Formula  Space group  System  Functional  Remark  Result
Si₃N₄/Al₀.₂₅Ga₀.₇₅N stack with interfaces on the polar Al₀.₂₅Ga₀.₇₅N faces  -  N atom (bonded to 2 Al at 1.84 to 1.96 Å and 2 Ga at 1.90 to 1.91 Å; 4.6 Å from the defect's centre; 1.3 Å into the Al0.25Ga0.75N from the interface at the N face (000-1) of Al0.25Ga0.75N) at an N vacancy (charge +2; spin moment 1 μB; 5.8 Å into the Al0.25Ga0.75N from the interface at the N face (000-1) of Al0.25Ga0.75N) in a stack  HSE06 ΔSCF  atoms' shifts narrowly missed their lab check; one small model of the interface; the mean of any spin-split line  N 1s CLS vs. the mean BE in the defect-free Al₀.₂₅Ga₀.₇₅N interior 0.38 eV
SiH3SiHSiH3 adsorbed on Si-terminated MnP-type RhSi(011) (axes b < a < c) precovered with 4.4 CH2CHCH2 per nm²  -  in-plane cell area 1.58 nm²  RPBE//rev-vdW-DF2  the same calculation in rev-vdW-DF2 missed its lab check on clean surfaces; the layer rearranges into a higher form than its reference, and a lower one may exist; a pose with a barely broken bond is lower; an adsorbed state may be short-lived  formation energy (reference species: SiH₄(g), H₂(g)) 2.28 eV
the aqueous oxidation of the Si-Si bond of SiF-Si at a corner of a ten-atom cage cut from silicon and capped with H, as on a (111) face (a cluster model of silicon) by peracetic acid with HF  -  3 further explicit waters, etchant at 1 mol/L, its parts already together, multistep oxidation  r2SCAN-D4/SMD//B3LYP-D4  this method missed its lab check; the change with temperature is unreliable  log10 of the per-bond transition state theory rate in s⁻¹ at 80 °C with 1 M preformed etchant complex 2.0
the aqueous cleavage of the B-O bond of B(OH)F-OSi(OH)3 (a cluster model of borosilicate glass) by OH⁻ with N(CH3)4⁺  -  3 further explicit waters, etchant at 1 mol/L, its parts already together, associative path  r2SCAN-D4/SMD//B3LYP-D4  this method missed its lab check  effective activation Gibbs energy at 25 °C (maximum rise above the lowest preceding minimum, reactants included) 52.7 kJ/mol; log10 of the per-bond transition state theory rate in s⁻¹ at 25 °C with 1 M preformed etchant complex 3.6
Ni₂Al₃  P3̄m1  substitutional Si on the Ni site (Si_Ni)  r²SCAN  -  net Bader charge of silicon -1.94 e; Si magnetic moment 0 Bohr magnetons; defect relaxation volume 5.8 Å3; d_min(Si-Al) 2.50 Å; d_min(Si-Ni) 2.56 Å
alpha-quartz SiO2  P3221  Al on Si's site next to interstitial Li, charge +1, spin 1/2, about C1 symmetry, nucleus: O with 2 Si at 1.59 to 1.64 Å, 2.58 Å from the atom with the most spin  HSE  HSE06, which gave the structure, may spread the hole too far  ¹⁷O A-tensor eigenvalue of smallest magnitude 6.14 MHz; ¹⁷O A-tensor eigenvalue of intermediate magnitude 6.41 MHz; oxygen-17 hyperfine interaction tensor eigenvalue farthest from zero -18.1 MHz; core spin-polarisation contribution to A_iso(¹⁷O) 6.57 MHz
amorphous In-Zn-O with In:Zn = 1:5  -  Zn atom (bonded to 4 O at 1.91 to 2.04 Å) (the lower in coupling of 2 such), pristine, quenched model 3  LAK on r2SCAN geometries  such values missed their lab check; a learned potential made the glass  ⁶⁷Zn NMR quadrupolar coupling parameter C_Q 21.9 MHz
the reaction (CH3)2NNH2* → CH3N(CH2)NH2* + H* on Mo(110) precovered with 2.9 (CH3)3CN per nm²  -  1.75 nm² cell  harmonic transition-state theory on optB88-vdW//rev-vdW-DF2  the same calculation in rev-vdW-DF2 missed its lab check on clean surfaces' barriers; may be too fast, as any rise to the separated fragments isn't counted  200 °C forward rate constant, log10(k/s⁻¹) 7.3; 300 °C forward rate constant, log10(k/s⁻¹) 8.0; 400 °C forward rate constant, log10(k/s⁻¹) 8.6
4H-SiC  P6₃mc  Rh in an interstitial position (Rhᵢ), 4H polytype, charge 0, spin 1/2, about C1 symmetry, nucleus: Si with 4 C at 1.85 to 2.01 Å and 1 Rh at 2.30 Å, 1.93 Å from the atom with the most spin  r2SCAN on HSE06 geometries  -  ∫(ρ↑ − ρ↓) dV over the atom's Voronoi cell -0.002 electrons
AlAs (F-43m) with Ge on 1.56% of the Al sites (3.4×10²⁰ cm⁻³)  -  periodic array of neutral dopants, at the undoped r2SCAN lattice, no spin-orbit coupling  r²SCAN  not checked against measurements  theoretical ⟨E⟩ − Ev of the majority-spin impurity band in the bandgap 1.67 eV; theoretical bottom of the majority-spin impurity band in the band gap, measured from the valence band maximum 1.39 eV; theoretical top of the majority-spin in-gap impurity band relative to the VBM 1.75 eV; filling fraction of the dopant-induced majority-spin band in the gap 79 %; Ge character of the majority-spin in-gap impurity band 30 %; fraction of the majority-spin in-gap impurity band localized on the nearest neighbors of Ge 43 %
strontium-doped HfO₂ in the polar Pca2_1 phase, Sr on 6.25% of cation sites with compensating V_O on 3.12% of O sites  -  (001) epitaxial film, biaxial strain of -2%, alloy modelled by one Hf₃₀Sr₂O₆₂ SQS, spatially uniform switching via a tetragonal structure  r²SCAN  the same calculation in r2SCAN+rVV10 missed its lab check; the tetragonal structure is distorted; real films switch at far lower fields  intrinsic coercive field for forward switching, from the steepest slope of the energy path 18.7 MV/cm; Ec,int from the path's maximum slope, backward direction 8.3 MV/cm
a Ga dangling bond (backed by two As and one O) near the interface of Al2O3 on cation-terminated In0.5Ga0.5As(001)  -  0.5 Å into the In0.5Ga0.5As from interface 1, the upper cation-terminated (001) face of In0.5Ga0.5As against Al2O3, total charge 0, reaction: among the atoms of Ga• + NH3, a step that breaks N-H and forms Ga-H and Al-O  HSE06 + transition-state theory with a kT/h prefactor  one path at one site in one model; a more direct path may be much lower; an end point may not be fully relaxed; the path dips below its end; the products have a lower arrangement; not checked against measurements  log10 of the ZPE-corrected reverse rate constant in s⁻¹ at 125 °C 9.6; log10 of the ZPE-corrected reverse rate constant in s⁻¹ at 400 °C 11.2
theta-Al₂O₃  -  vacancy-N pair (V_Al–N_O), charge +3, spin 1/2, on the Al site with 4 O at a mean 1.77 Å and the O site with 3 Al at a mean 1.83 Å, about Cs symmetry, nucleus: Al with 4 O at 1.74 to 1.89 Å, 2.86 Å from the atom with the most spin, mean of 2 alike  DD-PBE0 on HSE06 geometries  -  aluminum-27 nuclear quadrupole coupling eQV_zz/h 16.4 MHz; ∫(ρ↑ − ρ↓) dV over the atom's Voronoi cell 0.001 electrons
ferroelectric LiNbO3  R3c  Ag on Li's site  DD-RSH-CAM  a further charge may be stable  q_max (stable charge states) 4 e; minimum stable charge q_min 0.00 e
the third transition state in the aqueous cleavage of the Si-N bond of Si(NH2)2(OH)-NHSiH3 (a cluster model of silicon nitride) by HF2⁻  -  6 further explicit waters, etchant at 1 mol/L, associative path; at this point: Si-N breaks  B3LYP-D4/C-PCM  -  Si–N(leaving group) distance 2.497 Å; unsigned wavenumber of the imaginary mode 107 cm⁻¹
the reaction AlI3* → AlI2* + I* on Al-terminated Al3Ti(110) precovered with 10.0 Cl per nm²  -  1.4 nm² cell  harmonic transition-state theory on RPBE//rev-vdW-DF2  the surface itself rearranges; the layer has a lower arrangement that the search missed; may include a further rebuilding of the surface; may be too fast, as any rise to the separated fragments isn't counted; the reactant is unbound in this method, so this means little  200 °C forward rate constant, log10(k/s⁻¹) -2.3; 300 °C forward rate constant, log10(k/s⁻¹) 0.3; 400 °C forward rate constant, log10(k/s⁻¹) 2.1